Task: estimate the r2SCAN+rVV10 result for monoclinic (P21/c) Hf0.5Zr0.5O2 with Ga on 12.5% of the cation sites and Nb on 12.5% of the cation sites (stress-free, one quasi-random Hf12Zr12Ga4Nb4O64 cell) (remark: not checked against measurements).
Answer: direction-averaged optical permittivity 4.88

Q: What does PBE0-D3(BJ)//ωB97X-D3(BJ) give for the AlBr + O channel of gas-phase AlOBr dissociation (remark: not checked against measurements)?
A: The bond dissociation energy (BDE) at 0 K is 4.18 eV.

Task: estimate the LAK on r2SCAN geometries result for 4H-SiC (P63mc) with In on 2.78% of the C sites (1.3×10²¹ cm⁻³) (periodic array of neutral dopants, site beside 4 Si (hexagonal), at the undoped r2SCAN lattice, site symmetry 3m, no spin-orbit coupling) (remark: not checked against measurements; another form is close in energy, and other methods may prefer it).
Answer: energy of the lowest majority-spin VBM-derived level relative to the undoped VBM -0.185 eV, spectral weight of the lowest majority-spin VBM-derived level 80 %, energy of the second-lowest majority-spin VBM-derived level relative to the undoped VBM 1.890 eV and spectral weight of the second-lowest VBM-derived level (majority spin) 11 %

Task: estimate the scalar-relativistic r2SCAN result for an isolated pair of neutral Cl and Rh atoms (lowest electronic state found, spin-unrestricted).
Answer: difference between the numbers of majority- and minority-spin electrons at 2 Å 2

Q: What does HSE give for the P-P pair (P_{Si}–P_{Si}) in β-Si₃N₄ (charge +1, spin 1/2, about C1 symmetry, nucleus: N with 2 P at 1.58 to 2.08 Å and 1 Si at 1.73 Å, 2.08 Å from the atom with the most spin) (remark: this charge is never the stable one)?
A: The ¹⁴N principal hyperfine coupling constant (smallest in magnitude) is 122 MHz, the intermediate-magnitude principal value of the ¹⁴N hyperfine tensor is 122 MHz, the largest-magnitude principal component of the nitrogen-14 hyperfine interaction is 147 MHz and the part of the ¹⁴N hyperfine constant a_iso due to core-electron spin polarization is -6.09 MHz.

Task: estimate the HSE06 on r2SCAN geometries result for an In atom (bonded to 5 O; 2.70 Å from the defect) at an O vacancy (charge 0; the missing O was bonded to 3 In and 1 Zn; nearest metals In at 1.7 Å, In at 1.9 Å, Zn at 2.2 Å, In at 2.7 Å and In at 3.5 Å) in amorphous multicomponent oxide with In, Ga and Zn cations in a mole ratio of 5:1:3 (remark: such values missed their lab check, which had only other elements; a learned potential made the glass).
Answer: C_Q(¹¹⁵In) 58 MHz

Q: What does HSE give for NbRuP (space group Pnma) (r2SCAN-relaxed structure, b < a < c)?
A: The product of bulk resistivity and electron mean free path for current along a, with constant mean free path is 40.3 ×10⁻¹⁶ Ω m², the b-axis ρ₀λ figure of merit in the constant-mean-free-path approximation is 36.9 ×10⁻¹⁶ Ω m², the resistivity–mean free path product for transport along c, constant-λ approximation is 67.2 ×10⁻¹⁶ Ω m² and the resistivity × mean free path (constant MFP, based on direction-averaged conductivity) is 44.9 ×10⁻¹⁶ Ω m².

Task: estimate the rev-vdW-DF2 result for Si₂H₆ adsorbed on the Br-precovered Si-terminated C54-TiSi₂(111) surface (8.8 Br/nm²) (lateral cell area: 1.36 nm²) (remark: the surface itself rearranges; the layer has a lower arrangement that the search missed; may include a further rebuilding of the surface; the layer is metastable).
Answer: net Bader charge of the adsorbate 0.00 e, work function shift upon adsorption -0.03 eV and top harmonic vibrational frequency of the adsorbed species 2167 cm^-1

Q: What does ωB97M-V//ωB97X-D3(BJ) give for the gas-phase dissociation AlH2(NEt2)⁺ → AlH2⁺ + NEt2 (remark: not checked against measurements)?
A: The dissociation energy at 0 K is 3.11 eV.

Task: estimate the RPBE//rev-vdW-DF2 result for NbO (space group Pm3̄m) (remark: not checked against measurements; has imaginary modes).
Answer: formation free energy at 200 °C including harmonic vibrational contributions, with solid Nb and O₂ gas at 1 bar as reference states -1.612 eV atom⁻¹, formation free energy at 300 °C including harmonic vibrational contributions, with solid Nb and O₂ gas at 1 bar as reference states -1.564 eV atom⁻¹ and formation free energy at 400 °C including harmonic vibrational contributions, with solid Nb and O₂ gas at 1 bar as reference states -1.518 eV atom⁻¹

Task: estimate the optB88-vdW//r2SCAN+rVV10 result for the reaction Hf(NMe2)4 → C8H23HfN4* + H* (by C-H scission; Hf(NMe2)4 = tetrakis(dimethylamido)hafnium) at a full inhibitor layer of isopropanol (bound by iPrOH → C3H7O* + ½ H2; 3.8 per nm²), less one molecule per cell, on clean ruthenium (0001) surface (slab cell with a surface area of 1.57 nm²) (remark: not checked against measurements; no path to this product was searched; the inhibitors move aside, over an unknown barrier).
Answer: adsorbed-product state energy with respect to the isolated reactants -1.01 eV

Task: estimate the PBE0-D3(BJ)//ωB97X-D3(BJ) result for gaseous GeMe3(NEtMe) (name: (ethylmethylamino)trimethylgermane) (remark: not checked against measurements).
Answer: first vertical ionization energy 7.46 eV and adiabatic IE 6.96 eV